amorphous In-Ga-Zn oxide (In:Ga:Zn = 3:2:1), O atom (bonded to 3 In and 1 Zn; 3.81 Å from the defect) at an O vacancy (charge 0; the missing O was bonded to 2 In and 2 Ga; nearest metals In at 2.1 Å, In at 2.1 Å, Ga at 2.1 Å, Ga at 2.4 Å and In at 3.5 Å) by LAK on r²SCAN geometries (remark: such values missed their lab check; a learned potential made the glass) => nuclear quadrupole coupling constant C_Q of ¹⁷O 3.54 MHz
Ge-doped m-ZrO2 (space group P21/c), 3.12 cat.% Ge, with uncompensated O vacancies at 1.56% of O sites, fully relaxed Zr31GeO63 supercell, one special quasi-random structure by HSE06 on r²SCAN+rVV10 geometries (remark: not checked against measurements) => ΔE relative to the polar Pca2_1 phase -51.0 meV per formula unit
dissociative electron attachment to gas-phase HfH2Cl yielding H⁻ and HfHCl by B2GP-PLYP-D3(BJ)//ωB97X-D3(BJ) (remark: not checked against measurements) => thermochemical threshold at 0 K 2.62 eV
elementary step H2O* → OH* + H* on the Al termination of RuAl(100) at 20.5 nm⁻² O precoverage, surface cell area 1.07 nm² by RPBE//rev-vdW-DF2 (remark: the layer has a lower arrangement that the search missed; the barrier may be too high, as the path starts above the reactants' lowest state; the surface itself rearranges; the layer rearranges into a higher form than its reference, and a lower one may exist; may include a further rebuilding of the surface) => ETS − E(gas-phase reactant) 1.50 eV, change in apparent activation energy relative to the clean surface, both measured from the gas phase 1.33 eV
Ru(0001) with 25% of its top-layer atoms replaced by Zn by PBEsol (remark: the added element's arrangement is assumed) => Ru d-band center relative to EF, topmost layer -1.44 eV, Zn d-band center relative to EF, topmost layer -6.53 eV
AlP (F-43m), perfect 60° dislocation, Burgers vector 1/2⟨110⟩, line along ⟨110⟩, glide plane (111), core structure: shuffle set, with a fivefold column, dipole array with cores 18 Å apart by HSE06 on r²SCAN geometries (remark: the same calculation in r2SCAN missed its lab check; depends a little on where the elastic correction puts the line) => core energy relative to the lowest-energy core structure in r2SCAN, average of the Al and P cores 0.136 eV/Å
Si3N4 (amorphous, 4.3 F and 4.3 NH per nm² of surface), reaction F* + Hf(NMe2)4 → NMe2* + HfF(NMe2)3 (Hf(NMe2)4 = tetrakis(dimethylamido)hafnium), 1.16 nm² supercell by HSE06-D3(BJ)//r²SCAN+rVV10 (remark: not checked against measurements; its edge-sharing tetrahedra may be unusually reactive; one patch of a glass that a learned potential made; the slab has a lower form) => ΔE_rxn (separated reactants → separated products) -0.54 eV
the gas-phase dissociation Mo(iPrCp)2H → Mo(iPrCp)2 + H by B2GP-PLYP-D3(BJ)//ωB97X-D3(BJ) (remark: not checked against measurements) => bond strength (BDE, 0 K) 2.70 eV
clean TiN (100) facet, reaction OctSH → C8H17S* + H* (by S-H scission, on the surface's metal atoms; OctSH = 1-octanethiol), 1.78 nm² supercell by r²SCAN+rVV10 (remark: a structure isn't fully relaxed; crowded by its periodic images) => dTS(S–H) of the bond cleaved in the reaction 1.76 Å, lower bound on ν_imag of the transition state 1002 cm-1, zero-point correction to the TS energy referenced to the separated reactants -0.14 eV
amorphous mixed oxide of indium, gallium and zinc in the atomic proportions 1:3:6, Ga atom (neighbours O at 1.83, 1.84 and 1.88 Å; nearest metal Ga at 2.78 Å; 1.69 Å from the defect) with the most spin in its sphere at an O vacancy (charge +1; the missing O was bonded to 2 Ga and 1 Zn; nearest metals Ga at 1.7 Å, Ga at 1.8 Å, Zn at 2.6 Å, Zn at 3.2 Å and Ga at 3.3 Å) by r2SCAN (remark: a learned potential made the glass; this form is never the stable one in HSE06) => Ns↑ − Ns↓ in the atom's PAW sphere 0.043 electrons, np↑ − np↓ within the atomic PAW sphere 0.081 electrons, d spin density integrated over the atom's PAW sphere 0.014 electrons
reaction cyclo[CH(Si)CHCHCHCH]* → (Cp)* + Si* on Si-terminated TaSi2(10-12) by harmonic transition-state theory on r²SCAN+rVV10//rev-vdW-DF2 (remark: the same calculation in rev-vdW-DF2 missed its lab check on barriers) => log10 of the forward rate constant in s⁻¹ at 200 °C 1.9, log10 of the forward rate constant in s⁻¹ at 300 °C 4.1, log10 of the forward rate constant in s⁻¹ at 400 °C 5.6, log10 of the backward rate constant in site⁻¹ s⁻¹ at 300 °C and unit coverages 5.5
gas-phase dissociative electron attachment e⁻ + Ni(allyl) → Ni⁻ + allyl by CCSD(T)//ωB97X-D3(BJ) (remark: not checked against measurements) => thermochemical threshold at 0 K 1.13 eV
the gas-phase dissociative ionization e⁻ + IMe → C5H7N2 (SMILES [CH2]n1[c-][n+](C)cc1) + H⁺ + 2 e⁻, parent molecule: 1,3-dimethylimidazol-2-ylidene by PBE0-D3(BJ)//ωB97X-D3(BJ) => thermochemical threshold at 0 K 17.53 eV
gaseous VO(OH)2, name: dihydroxooxovanadium by binary-encounter-Bethe (BEB) theory on Hartree-Fock orbitals with an ωB97M-V threshold (remark: not checked against measurements; its ionization threshold is unsure; Hartree-Fock's electronic state may differ from DFT's) => peak total electron-impact ionisation cross-section 7.97 Å², E(σ_max) for electron-impact ionization 100 eV
HfSiO4 (I41/amd), vacancy of Si, net spin 1 μB at charge -1 and 2 μB at charge -2, in a metastable form at charge -1 by HISS (remark: may be a broken-symmetry spin state; one charge is never the lowest (negative U); the spin is unsure; such values missed their lab check) => spectral width of the emission at T = 0 K (e⁻ capture, initial q = -1) 0.57 eV, full width at half maximum of the emission band at 0 K for hole capture at charge -2 0.58 eV
gaseous sulfur tetrafluoride (SF4), F atom (bonded to S; F-S 1.66 Å; one of 2 alike), isolated gas-phase molecule by HSE06 ΔSCF on r²SCAN+rVV10 geometries => vacuum-referenced F 1s core-level binding energy calibrated against one experimental peak 692.75 eV, F 1s core-electron binding energy shift (ΔCEBE) relative to F bound to H in an isolated HF molecule -1.56 eV
dissociation of adsorbed AlH(CH3)Br into adsorbed Al(CH3)Br and an adsorbed H atom on Al-terminated γ-TiAl(110) by RPBE//rev-vdW-DF2 => reaction barrier measured from the adsorbed reactant 0.12 eV, ETS − E(gas-phase reactant) -1.09 eV
gaseous WCl4(OH)⁺, singlet, cation of: tetrachloro(hydroxo)tungsten by ωB97X-D3(BJ) => shortest W–Cl bond length (central atom to ligand) 2.204 Å, longest center-to-ligand W–Cl distance 2.233 Å, W-O internuclear distance 1.807 Å, Cl-W-Cl bond angle (min.) 89 deg, largest Cl–W–Cl bond angle 121 deg, smallest ∠(Cl–W–O) 90 deg
tantalum (Im-3m), freestanding 1.82 nm thick membrane with (100) surface orientation, made, [011] transport, 11 ML slab, 300 K by RPBE on rescaled r²SCAN geometries (remark: not checked against measurements) => ballistic conductance per unit width G/W 26.9 G₀/nm, conductance per unit cross-section in the ballistic limit 1.14 ×10¹⁵ S/m², ballistic conductance per unit area normalised by its bulk value 0.674, conductivity relative to bulk at the same constant relaxation time 0.565
non-crystalline HfO2 with 6.7 surface OH groups per square nanometer, reaction O-H* + HfI4 → O-HfI3* + HI at a full inhibitor layer of bis(dimethylamino)dimethylsilane (bound by SiMe2(NMe2)2 + H* → SiC4H12N* + C2H7N; 1.7 per nm²), less one molecule per cell,, 10 Pa gas pressure, 1.19 nm² cell by transition-state theory on ωB97M-V//r²SCAN+rVV10 (remark: not checked against measurements; from a constrained structure, not a true saddle; one patch of a glass that a learned potential made; other bonds change too; the top may be a constrained point on the way into the layer; with estimated vibrations) => log10 of the net rate per site in s⁻¹ at 150 °C, for this reaction in the absence of competing ones 4.0, log10 of the net rate per site in s⁻¹ at 250 °C, for this reaction in the absence of competing ones 3.9, log10 of the net rate per site in s⁻¹ at 350 °C, for this reaction in the absence of competing ones 3.9
amorphous mixed oxide of indium, gallium and zinc in the atomic proportions 1:2:1, O atom (bonded to 3 In and 1 Ga; 3.90 Å from the defect) at interstitial H (charge -1; as a hydroxyl; nearest metals In at 2.5 Å, In at 2.6 Å, In at 2.6 Å, Ga at 2.9 Å and In at 3.0 Å) by r2SCAN (remark: such values missed their lab check; a learned potential made the glass; it may ionize in a larger cell; metals trap two of the electrons, and in HSE06 such forms are almost never as stable as charge +1; includes a lasting rearrangement of the glass) => nuclear quadrupole coupling constant C_Q of ¹⁷O -1.24 MHz, η (EFG) 0.86
isolated neutral Ti–Sb atom pair, lowest state found, head-on (180° c.m. scattering), c.m. energies by scalar-relativistic Hartree-Fock (remark: not checked against measurements) => r_min(E = 1 eV) 2.336 Å, r_min(E = 3 eV) 2.103 Å, r_min(E = 10 eV) 1.768 Å, r_min(E = 30 eV) 1.467 Å, r_min(E = 100 eV) 1.147 Å, r_min(E = 300 eV) 0.861 Å
single Mn atom on suspended single-layer 1H-MoTe2 with one V_Te in the top face, at the top of the penetration barrier by r²SCAN+rVV10 (remark: the path didn't fully converge) => Δz from the sheet mid-plane (positive upward) -0.20 Å, Bader partial charge of manganese 0.45 e, Hirshfeld atomic spin moment, Mn 2.78 Bohr magnetons, net magnetic moment (spin) 1 Bohr magnetons, closest Mn–Mo distance 2.36 Å, closest Mn–Te distance 2.50 Å
the reaction CH3CH(C)NCHCNC(CH2)CH2* + O* → CH3CH(C)NCHCNC(CH)CH2* + OH* on Ni(111) by harmonic transition-state theory on r²SCAN+rVV10//rev-vdW-DF2 (remark: the same calculation in rev-vdW-DF2 missed its lab check on barriers; its magnetic state may differ from rev-vdW-DF2's) => log10 k_fwd (s⁻¹ per site, unit coverages) at 200 °C -1.3, log10 k_fwd (s⁻¹ per site, unit coverages) at 300 °C 1.3, log10 k_fwd (s⁻¹ per site, unit coverages) at 400 °C 3.1, log10 of the backward rate constant in site⁻¹ s⁻¹ at 300 °C and unit coverages 5.5
gallium antimonide (F-43m), Lomer dislocation, Burgers vector 1/2⟨110⟩, line along ⟨110⟩, glide plane (001), core structure: 5/7 ring, dipole array with cores 22 Å apart by r2SCAN (remark: not checked against measurements; the cell has little or no gap, so it may not be converged; the crystal between the cell's cores is strongly sheared) => minimum bond angle at the Ga core 97 deg, largest bond angle in the Ga core 133 deg
sigma-9 (221)[1-10] symmetric tilt grain boundary in bcc Mo containing B, Γ = 1/0.89 atoms/nm² by PBEsol (remark: the same calculation in r2SCAN missed its lab check) => minimum segregation energy over all sites, relative to an interstitial site in bulk Mo (negative if bound) -2.90 eV
gaseous SiBr3, name: tribromosilyl radical by r²SCAN-D4//ωB97X-D3(BJ) => adiabatic IP 7.71 eV
the Ru adatom on Ru/Si-terminated Pnma Ru2Si(010), ideal cut by RPBE (remark: not checked against measurements; its lowest form is Ru on Si's site plus Si adatom; this ideal face wouldn't be stable in equilibrium) => ΔEf^eff vs. stoichiometric bulk at 300 °C 1.22 eV
a-InGaZnO4, O atom (bonded to 1 In, 1 Ga and 1 Zn; 3.02 Å from the defect) at interstitial H (charge +1; as a hydroxyl; nearest metals Ga at 2.5 Å, In at 2.6 Å, In at 2.8 Å, Zn at 2.8 Å and Ga at 2.8 Å) by HSE06 on r²SCAN geometries (remark: such values missed their lab check; a learned potential made the glass) => nuclear quadrupole coupling constant C_Q of ¹⁷O 4.51 MHz
alpha-alumina, lithium-for-aluminum substitution by DD-RSH-CAM => minimum Li–O interatomic distance in charge state +2 1.73 Å, displacement of Li from the lattice site in charge state +2 0.45 Å, minimum Li–O interatomic distance in charge state +1 1.90 Å, displacement of Li from the lattice site in charge state +1 0.18 Å, minimum Li–O interatomic distance in charge state 0 1.91 Å, displacement of Li from the lattice site in charge state 0 0.18 Å
CuAl2 (I4/mcm), free-standing 0.57 nm thick (110) film, 5 atomic layers, both faces Al-terminated and cut 1.35 Å above the next Al layer by RPBE on rescaled r²SCAN geometries (remark: not checked against measurements) => per-atom excess energy E_exc vs. bulk (0 K, extra atoms vs. Al metal) 0.310 eV atom⁻¹, 0 K surface excess energy per nominal area with a metallic Al reservoir for off-stoichiometric atoms 0.94 J/m²
Si dangling bond (backed by two N and one O) with added SH near the interface of Si4O5N2 on Si(001), 1.9 Å deep in a-Si4O5N2, measured from interface 1 by HISS (remark: one site in one model; the site was built around H, so may be tight; a lower structure may be missing; not checked against measurements) => passivation reaction energy (negative if exothermic) exchanging atoms with orthorhombic S8 and H2 molecules (Fermi level at mid-gap of Si) -1.59 eV, reaction energy for passivation by H2S with release of 1/2 H2 (EF at Si mid-gap, negative = exothermic) -1.09 eV